Calculated properties

## BN [F-43m, no. 216], S–C complex (S_N–C_N), q = 0, point group Cs
RPBE at r²SCAN's lattice results
mean separation of the defect's carbon atom from 4 neighbouring boron atoms: 1.552 Å